ZnCdSSe [Pm, #6] by PBEsol → electron effective mass m* 0.10 mₑ
GaAlO<sub>3</sub> [R3c, #161], +1% biaxial strain in the (0001) plane by LDA → electron effective mass m* 0.34 mₑ